{"compound": "tetragonal Sr5AuZn4", "space_group": "P4/mmm, No. 123", "method": "r2SCAN meta-GGA", "states at the Fermi level [per eV per atom]": 0.68}
{"compound": "triclinic TaV2Mo6", "space_group": "P-1, No. 2", "method": "r2SCAN meta-GGA", "states at the Fermi level [per eV per atom]": 0.53}
{"compound": "orthorhombic Fe7Ge4", "space_group": "Cmcm, No. 63", "method": "r2SCAN meta-GGA", "states at the Fermi level [per eV per atom]": 0.54}
{"compound": "Ba2CrS3", "space_group": "Pnma", "method": "r2SCAN+rVV10", "states at the Fermi level [per eV per atom]": 0.41}
{"compound": "tetragonal CaYRhPd", "space_group": "P4mm, No. 99", "method": "r2SCAN meta-GGA", "states at the Fermi level [per eV per atom]": 0.31}
{"compound": "hexagonal Y6PdSi2", "space_group": "P-62m, No. 189", "method": "r2SCAN meta-GGA", "states at the Fermi level [per eV per atom]": 0.72}
{"compound": "tetragonal Ta2Rh9Cu", "space_group": "P4/mmm, No. 123", "method": "r2SCAN meta-GGA", "states at the Fermi level [per eV per atom]": 0.86}
{"compound": "tetragonal ordered Hf0.2Ti0.8Ir", "space_group": "P4/mmm, No. 123", "method": "r2SCAN meta-GGA", "states at the Fermi level [per eV per atom]": 0.74}
{"compound": "TiNi9Zn2", "space_group": "P4/mmm", "method": "r2SCAN meta-GGA", "states at the Fermi level [per eV per atom]": 0.59}
{"compound": "tetragonal TaNb2Pd", "space_group": "P4mm, No. 99", "method": "r2SCAN meta-GGA", "states at the Fermi level [per eV per atom]": 1.00}
{"compound": "monoclinic Sc4GeSbTe2", "space_group": "P2/m, No. 10", "method": "r2SCAN meta-GGA", "states at the Fermi level [per eV per atom]": 0.32}
{"compound": "tetragonal LaCuAl2Si", "space_group": "I4mm, No. 107", "method": "r2SCAN meta-GGA", "states at the Fermi level [per eV per atom]": 0.28}